Simulation summary

Calculations on the reaction CHNH2* → CNH2* + H* on Si-terminated CoSi2(111) with RPBE//rev-vdW-DF2 (remark: not checked against measurements) yield a ΔE of reaction with adsorbates at infinite separation of -0.04 eV. Calculations on the reaction Al (adatom) + Ge (top layer) → Al (top layer) + Ge (adatom) (an adatom's exchange into the top layer) on clean germanium-terminated silicon (001) surface, 2×1 (cell cross-section 2.36 nm² parallel to the surface) with HSE06-D3(BJ)//r²SCAN+rVV10 (remark: not checked against measurements) yield a ΔrE of 0.12 eV. With rev-vdW-DF2, we obtain for the reaction cyclo[CH2CH2CH2CH2CH2CH2]* → cyclo[CH2CH2CH2CH2CH2CH]* + H* on Ni(111) (remark: not checked against measurements) a ΔE of reaction with adsorbates at infinite separation of 0.25 eV. With rev-vdW-DF2, we obtain for the reaction cyclo[C(CHC)CHCCHCHCH]* + O* → cyclo[C(CHC)CCCHCHCH]* + OH* on Ru(0001) (remark: not checked against measurements) a ΔE of reaction with adsorbates at infinite separation of 0.95 eV. Calculations on the reaction SiF2* → SiF* + F* on Ru/Si-terminated CsCl-type RuSi(110) with optB88-vdW//rev-vdW-DF2 (remark: not checked against measurements) yield a ΔE of reaction with adsorbates at infinite separation of 0.72 eV. With RPBE//rev-vdW-DF2, we obtain for the reaction Mo(PhEt)2* → Mo(PhEt)* + PhEt* on Mo(321) (PhEt: ethylbenzene) (remark: this method puts whole depositions too far uphill) a ΔE of reaction with adsorbates at infinite separation of -0.09 eV. Calculations on the reaction O-H* + HfCp(NMe2)3 → O-Hf(C5H5)(NMe2)2* + HNMe2 (HfCp(NMe2)3 = (cyclopentadienyl)tris(dimethylamido)hafnium) at a full inhibitor layer of aniline (bound by aniline + OH* → C6H6N* + H2O; 4.2 per nm²) on amorphous HfO2 with 6.7 OH per nm² (1.19 nm² cell) with optB88-vdW//r²SCAN+rVV10 (remark: not checked against measurements; a surface atom is drawn up, over an unknown barrier; one patch of a glass that a learned potential made) yield an overall energy change of reaction from isolated reactants to isolated products of 0.61 eV. Calculations on the reaction Hf(NMe2)4 → C8H23HfN4* + H* (by C-H scission; Hf(NMe2)4 = tetrakis(dimethylamido)hafnium) at a full inhibitor layer of aniline (bound by aniline → C6H6N* + ½ H2; 2.0 per nm²) on clean (0001) facet of Co (cell footprint 1.47 nm²) with rev-vdW-DF2//r²SCAN+rVV10 (remark: not checked against measurements; the inhibitors move aside, over an unknown barrier) yield a reaction energy from the separated reactants to the adsorbed products of -0.44 eV. Calculations on the reaction SiH2* → SiH* + H* (decomposition of an adsorbed fragment; the group's H moves to a surface Ge atom that is bonded to its site) bridging neighbouring atoms of two dimers in one row (Ge and Ge) on otherwise clean Ge(001)-2×1 (2.56 nm² cell) with HSE06-D3(BJ)//r²SCAN+rVV10 (remark: not checked against measurements) yield a ΔrE of 0.42 eV and a reaction energy to the product, at the best site found of -0.22 eV. With optB88-vdW//rev-vdW-DF2, we obtain for the reaction Ta(N(CH3)2)4(NH)* → Ta(N(CH3)2)3(NH)* + N(CH3)2* on N-terminated ε-TaN(10-11) (remark: this method puts whole depositions too far uphill) a ΔE of reaction with adsorbates at infinite separation of -2.14 eV. Calculations on the reaction SiH2Cl* + H* → SiH2* + HCl(g) (elimination from an adsorbed fragment; the group's Cl leaves with the other site's H, and its Si atom bonds to that site) at an atom of a step's edge and the lower terrace's nearest (Si-SiH2Cl and C-H) on otherwise H-passivated 4H-SiC(000-1) surface with bilayer-high steps (cell cross-section 2.62 nm² parallel to the surface) with HSE06-D3(BJ)//r²SCAN+rVV10 (remark: not checked against measurements) yield a reaction energy to the separated products of 1.73 eV, a reaction energy to the adsorbed products, before desorption of 1.39 eV and an energy needed to release the adsorbed product into the gas phase of 0.34 eV. With r²SCAN+rVV10, we obtain for the reaction H* + H* → H2(g) (recombinative desorption) at neighbouring atoms of two dimers in one row (Ge-H and Ge-H) on H-covered Si(001)-2×1, with its top layer of Ge (cell cross-section 2.36 nm² parallel to the surface) (remark: not checked against measurements) a reaction energy to the separated products of 1.73 eV, a reaction energy to the adsorbed products, before desorption of 1.67 eV and an energy needed to release the adsorbed product into the gas phase of 0.05 eV. With rev-vdW-DF2//r²SCAN+rVV10, we obtain for the reaction H* + H* → H2(g) (recombinative desorption) at neighbouring atoms of two dimers in one row (Si-H and Si-H) on otherwise clean Si(001)-(2×1) with one subsurface As atom directly below the reaction site (cell cross-section 2.36 nm² parallel to the surface) (remark: not checked against measurements; a bare dimer is flat rather than buckled in some state) a reaction energy to the separated products of 1.72 eV and a reaction energy to the adsorbed products, before desorption of 2.26 eV. Calculations on the reaction O-[C4H12NSi]* + Hf(NEtMe)4 → O-Hf(NEtMe)3* + [C4H12NSi]NEtMe (Hf(NEtMe)4 = tetrakis(ethylmethylamido)hafnium) at a full inhibitor layer of bis(dimethylamino)dimethylsilane (bound by SiMe2(NMe2)2 + H* → SiC4H12N* + C2H7N; 2.1 per nm²) on amorphous SiO2 with 4.1 OH per nm² (1.45 nm² cell) with HSE06-D3(BJ)//r²SCAN+rVV10 (remark: not checked against measurements; one patch of a glass that a learned potential made; the slab has a lower form) yield a reaction energy from the separated reactants to the adsorbed products of 0.35 eV. With RPBE//rev-vdW-DF2, we obtain for the dissociation of adsorbed SiFCH3 into adsorbed CH3 and SiF on the Si-terminated TaSi2(10-12) surface (remark: not checked against measurements) a ΔE of reaction with adsorbates at infinite separation of -0.06 eV. Calculations on the reaction CH2N* → HCN* + H* on Mo/N-terminated β-Mo2N(001) with optB88-vdW//rev-vdW-DF2 (remark: not checked against measurements) yield a ΔE of reaction with adsorbates at infinite separation of 0.10 eV.